Computed values

Within DD-PBE0 on HSE06 geometries, a complex of a La atom occupying a Hf lattice site and a F atom occupying an O lattice site in ZrHfO4 in Pc (polar orthorhombic phase, Hf and Zr in alternate (001) planes, charge -1, spin 1/2, on the O site with 1 Hf and 2 Zr at a mean 2.11 Å, about C1 symmetry, nucleus: O with 2 Zr at 2.06 to 2.23 Å, 1 Hf at 2.15 Å and 1 La at 2.82 Å, 2.23 Å from the atom with the most spin) is found to have an isotropic part of the ¹⁷O hyperfine tensor of -4.37 MHz, an axial component of the ¹⁷O hyperfine tensor, (A∥ − A_iso)/2 of -4.66 MHz, a ¹⁷O nuclear quadrupole coupling e²Qq/h of 1.23 MHz and a ∫(ρ↑ − ρ↓) dV over the atom's Voronoi cell of 0.060 electrons.
the reaction in water of the H2F3⁻ anion with the silicon nitride model compound Si(NHSiH3)2(NH2)-NH2 to break the Si–N bond (3 further explicit waters, etchant at 1 mol/L, a second alternative to the lowest path found, associative path) was studied in PBE0-D3(BJ)/SMD//B3LYP-D4 (remark: this method missed its lab check; ωB97M-V's Si-N barriers are far below those from measured etch rates), where its maximum Gibbs energy rise from the reactants or any minimum to a later transition state at 25 °C equals 36.7 kJ mol⁻¹.
the reaction in water of the HF2⁻ anion with the silicon nitride model compound Si(NHSiH3)(OH)2-NHSiH3 to break the Si–N bond (3 further explicit waters, etchant at 1 mol/L, a second alternative to the lowest path found, associative path) was studied in PBE0-D3(BJ)/SMD//B3LYP-D4 (remark: this method missed its lab check; ωB97M-V's Si-N barriers are far below those from measured etch rates), where its maximum Gibbs energy rise from the reactants or any minimum to a later transition state at 25 °C equals 56.3 kJ mol⁻¹.
The band of the scissor of NH2 bonded to Hf and Si (mixed with the scissor of NH2 bonded to Hf; scissor of NH2 bonded to Si; 2 modes per cell) at the reacting site before the step N-H* + N-Hf(NH2)3* → (N)2Hf(NH2)2* + NH3 (earlier: HfCl4 binds at N-H and loses Cl as HCl, then NH3 replaces the grafted group's Cl with NH2, releasing HCl (three times)) on NH2/NH-terminated β-Si3N4(0001) (6.0 NH2 nm⁻², 6.0 NH nm⁻²) (1.5 nm² cell) was studied in r²SCAN+rVV10 (remark: such values missed their lab check in r2SCAN+rVV10), where its intensity-weighted average harmonic wavenumber equals 1574 cm^-1 and its harmonic frequency with H replaced by D equals 1163 cm^-1.
Within PBEsol ΔSCF on r²SCAN geometries, an O atom (bonded to 2 Hf at 1.92 to 2.01 Å with an angle of 130°; 2.6 Å from the defect's centre; 4.2 Å into the amorphous HfO2 from the electrode's outer plane) at F on O's site (2.0 Å into the amorphous HfO2 from the electrode's outer plane) in a stack of TiN(001)/a-HfO2/TiN(001) stack (remark: atoms' shifts narrowly missed their lab check; one small model of the interface; the stack has a lower, rebuilt form; the oxide's binding energies are probably too high) is found to have an O 1s BE (vs. E_F, calibrated to one measured line) of 530.88 eV.
Within r²SCAN+rVV10, a lone O adatom on an octahedrally coordinated (1T) HfS2 monolayer (remark: not checked against measurements; the adatom is metastable, as it's lower once it enters or rearranges the surface) is found to have an adatom adsorption energy, E_ads = E(slab+atom) − E(slab) − E(atom) of -3.718 eV.
Within r2SCAN, P_Pt at the ISF on the (111) plane in Pt in Fm-3m is found to have a net atomic charge of P from Bader analysis, site nearest the fault plane of 0.43 e and a V_rel (far from the fault) of 1.4 Å^3.
Within HSE06-D3(BJ)//r²SCAN+rVV10 with a ωB97M-V cluster correction, the etch step (*O)2SiF2 + HF(g) + NH3(g) → (*O)SiF3 + *OH + NH3(g) (HF breaking the Si-O back bond, with NH3 as the proton's relay; once the site has reacted with 1 HF) on α-SiO2 (quartz) (10-10) with 7.6 vicinal Si–OH per nm² (1.31 nm² cell) (remark: r2SCAN+rVV10 missed its lab check on barriers; a lower path may exist; a proton is already shared or passed in the adsorbed state) is found to have an energy barrier from the adsorbed reactants to the transition state of 1.10 eV.